Compound & Space group & System & Method & Remark & Result \\
\hline
TaW$_{3}$C$_{2}$ & P6$_{3}$/mmc & - & GGA-PBEsol & - & lattice parameter a 3.003 Å; c-axis lattice parameter 19.57 Å; theoretical density 16.44 g/cm3; mean distance to the closest neighbouring atom 2.253 Å; smallest first-neighbour distance of carbon 2.095 Å; d$_{max}$ from C to its first coordination shell 2.174 Å \\
ordered GeS$_{0.5}$Te$_{0.5}$ & Pm & (100)-plane biaxial strain: -0.8% & GGA-PBE & - & lattice parameter a 4.396 Å; cell parameter along the b axis 3.972 Å; c-axis lattice parameter 5.973 Å; theoretical density 4.891 g/cm3; mean distance to the closest neighbouring atom 2.560 Å; smallest first-neighbour distance of tellurium 2.836 Å \\
Cd$_{2}$MgSe$_{3}$ & P3m1 & uniaxial strain ε = +4.5% along [1$\bar{1}$00] & GGA-PBEsol & - & lattice parameter a 4.393 Å; c-axis lattice parameter 10.29 Å; theoretical density 4.856 g/cm3; mean distance to the closest neighbouring atom 2.607 Å; smallest first-neighbour distance of cadmium 2.631 Å; d$_{max}$ from Cd to its first coordination shell 2.649 Å \\
MoVS$_{3}$Te & P3m1 & (0001)-plane biaxial strain: -1.2% & PBE+D3(BJ) & - & lattice parameter a 3.201 Å; c-axis lattice parameter 12.11 Å; theoretical density 5.729 g/cm3; mean distance to the closest neighbouring atom 2.422 Å; smallest first-neighbour distance of tellurium 2.705 Å; d$_{max}$ from Te to its first coordination shell 2.705 Å \\
Ag3Cd & Pnnm & +0.5% biaxial strain in the (100) plane & GGA-PBEsol & - & lattice parameter a 4.956 Å; cell parameter along the b axis 9.513 Å; c-axis lattice parameter 2.957 Å; theoretical density 10.39 g/cm3; mean distance to the closest neighbouring atom 2.886 Å; smallest first-neighbour distance of silver 2.886 Å \\
tetragonal F$_{7}$K$_{2}$Mn$_{2}$Rb & I4/mmm, tetragonal & +1% biaxial strain in the (001) plane & GGA-PBE & not the ground state & lattice parameter a 4.321 Å; c-axis lattice parameter 21.74 Å; theoretical density 3.326 g/cm3; mean distance to the closest neighbouring atom 2.281 Å; smallest first-neighbour distance of potassium 2.610 Å; d$_{max}$ from K to its first coordination shell 3.063 Å \\
Co$_{3}$Au & Pm$\bar{3}$m & uniaxial strain ε = +3% along [111] & GGA-PBEsol & - & lattice parameter a 3.669 Å; theoretical density 12.57 g/cm3; mean distance to the closest neighbouring atom 2.563 Å; smallest first-neighbour distance of cobalt 2.563 Å; d$_{max}$ from Co to its first coordination shell 2.626 Å; mean ε$_{trans}$ -0.606 % \\
TiTaSi$_{4}$ & Amm2 & - & GGA-PBEsol & - & lattice parameter a 3.576 Å; cell parameter along the b axis 3.529 Å; c-axis lattice parameter 13.56 Å; theoretical density 6.624 g/cm3; mean distance to the closest neighbouring atom 2.503 Å; smallest first-neighbour distance of silicon 2.411 Å \\